Sc3Zr3CuTe2 (P-62m)
functional: DFT (r2SCAN)
bare conduction-electron plasma energy E<sub>p</sub>: 2.53 eV
smallest eigenvalue of the unscreened plasma frequency tensor: 1.92 eV
energy of the lowest plasmon mode: 16.43 eV
percentage of solar radiation absorbed by an opaque slab: 49 %
visible transmittance T<sub>vis</sub> at a film thickness of 10 nm: 31 %
hyperbolic bandwidth: 0.00 eV

Cu<sub>2</sub>NpI<sub>6</sub> (C2/m)
functional: r2SCAN+rVV10
shortest Cu–I bond length: 2.58 Å
shortest Np–I bond length: 3.05 Å

As (Cmce)
functional: r2SCAN+rVV10
Pugh ratio (K/G): 1.77
longitudinal sound velocity: 3.27 km s⁻¹
speed of sound (transverse waves): 1.85 km s⁻¹
average elastic wave velocity v<sub>m</sub>: 2.06 km s⁻¹
T<sub>Debye</sub>: 214 K
lower limit of lattice thermal conductivity: 0.47 W/m·K
measured: As (phase not stated): Debye temperature 282 K (low temperature limit)

Sr<sub>2</sub>Ga<sub>3</sub>Al<sub>4</sub>Si (P-4m2)
functional: DFT (r2SCAN)
colour parameter L*: 81
a*: 0.00
CIELAB b*: -3
chroma (C*<sub>ab</sub>): 3

VMnFeGe (F-43m)
functional: DFT (r2SCAN)
C<sub>abs</sub>/V of a small sphere in water (400–700 nm): 5.8 μm²/μm³
C<sub>abs</sub>/V of a small sphere in water (700–1350 nm): 0.94 μm²/μm³

CaGa<sub>2</sub> (Imma)
functional: DFT (r2SCAN)
C<sub>abs</sub>/V of a small sphere in water (400–700 nm): 9.7 μm²/μm³
C<sub>abs</sub>/V of a small sphere in water (700–1350 nm): 4.1 μm²/μm³

HfTi<sub>2</sub>Mo (P4/mmm)
functional: DFT (r2SCAN)
volume per atom: 18 Å3/atom

Ca<sub>2</sub>LaGa<sub>3</sub> (Cmmm)
functional: DFT (r2SCAN)
real part of the dielectric function at 633 nm: -6.3
imaginary part of the dielectric constant at a wavelength of 633 nm: 23

La<sub>3</sub>SbSe<sub>2</sub> (Immm)
functional: r2SCAN+rVV10
average La Bader charge: 1.56 e
average Sb Bader charge: -1.72 e
average Se Bader charge: -1.49 e

C16H10F4I2N6O2 (P-1)
functional: r2SCAN+rVV10
average Bader volume of C: 8.6 Å^3
average Bader volume of H: 4.6 Å^3
average Bader volume of O: 17.2 Å^3
average Bader volume of N: 15.7 Å^3
average Bader volume of I: 41.4 Å^3
average Bader volume of F: 15.7 Å^3

Ti5Rh3 (P4/mmm)
functional: DFT (r2SCAN)
reflectance at a wavelength of 450 nm: 50 %
reflectance at a wavelength of 550 nm: 59 %
reflectance at a wavelength of 633 nm: 58 %
reflectance at a wavelength of 650 nm: 58 %

Sc<sub>3</sub>Ni<sub>2</sub>Si<sub>2</sub> (Pbcm)
functional: DFT (r2SCAN)
average Sc Bader charge: 1.51 e
average Ni Bader charge: -1.12 e
average Si Bader charge: -1.15 e

K<sub>3</sub>Tl<sub>4</sub>InI<sub>8</sub> (R-3m)
functional: r2SCAN+rVV10
EFG tensor eigenvalue V<sub>zz</sub> for K: 0.034 ×10²¹ V/m²
K quadrupolar asymmetry parameter η<sub>Q</sub>: 0.59
magnitude of e²qQ/h at the K site: 0.049 MHz
highest K NQR frequency: 0.026 MHz
EFG tensor eigenvalue V<sub>zz</sub> for In: -0.067 ×10²¹ V/m²
In quadrupolar asymmetry parameter η<sub>Q</sub>: 0.00

CsCaInCl6 (P312)
functional: r2SCAN+rVV10
EFG tensor eigenvalue V<sub>zz</sub> for Cs: -5.22 ×10²¹ V/m²
Cs quadrupolar asymmetry parameter η<sub>Q</sub>: 0.00
magnitude of e²qQ/h at the Cs site: 0.433 MHz
highest Cs NQR frequency: 0.093 MHz
EFG tensor eigenvalue V<sub>zz</sub> for Ca: 0.74 ×10²¹ V/m²
Ca quadrupolar asymmetry parameter η<sub>Q</sub>: 0.00

Ta4Zn5 (I4/mmm)
functional: DFT (r2SCAN)
bare conduction-electron plasma energy E<sub>p</sub>: 4.64 eV
smallest eigenvalue of the unscreened plasma frequency tensor: 3.52 eV
energy of the lowest plasmon mode: 17.92 eV
percentage of solar radiation absorbed by an opaque slab: 45 %
visible transmittance T<sub>vis</sub> at a film thickness of 10 nm: 24 %
hyperbolic bandwidth: 0.00 eV

CaCuO<sub>2</sub> (Cmcm)
functional: r2SCAN shifted to the HSE06 gap
refractive index in the long-wavelength limit: 2.16
electronic dielectric constant: 4.68
n(589 nm): 2.29
static electronic birefringence: 0.772
birefringence at 589 nm: 1.005
energy at which direct absorption first reaches 1 per micrometre: 3.68 eV

LaTa3O9 (C2/m)
functional: DFT (r2SCAN)
bulk modulus B: 221 GPa

lithium copper pyrophosphate (C2/c)
functional: DFT (r2SCAN)
energy separation to the next valence band of the same spin: 0.26 eV

MgZn2-type KPb<sub>2</sub>
functional: DFT (r2SCAN)
density of states at the Fermi level: 0.39 per eV per atom

Ba<sub>4</sub>HgIn (P4/mmm)
functional: DFT (r2SCAN)
bare conduction-electron plasma energy E<sub>p</sub>: 2.71 eV
smallest eigenvalue of the unscreened plasma frequency tensor: 1.34 eV
energy of the lowest plasmon mode: 6.32 eV
localized surface plasmon resonance quality factor −ε<sub>1</sub>/ε<sub>2</sub> at 633 nm: 0.58
percentage of solar radiation absorbed by an opaque slab: 44 %
visible transmittance T<sub>vis</sub> at a film thickness of 10 nm: 48 %

Sr2MgAu3As4 (P-4m2)
functional: DFT (r2SCAN)
reflectance dip wavelength: 560 nm
reflectance R(λ<sub>dip</sub>): 37 %

CaSiF6·2H2O (P21/c, monoclinic)
functional: DFT (r2SCAN)
shear modulus: 23.0 GPa
Young's modulus: 58.8 GPa
Poisson ratio: 0.28
ρ: 2.70 g/cm3
bulk modulus: 43.8 GPa
universal anisotropic index: 0.27

La<sub>3</sub>Co<sub>3</sub>Al (Cmcm)
functional: DFT (r2SCAN)
density of states at the Fermi level: 0.64 per eV per atom

CsGeNbS5 (P-1)
functional: r2SCAN+rVV10 shifted to the HSE06 gap
n at 589 nm along the indicatrix axis 53° from the crystallographic c axis: 2.55
index of refraction at 30° to the b-axis for a wavelength of 589 nm: 2.83
n at 589 nm along the indicatrix axis 37° from the crystallographic c axis: 3.24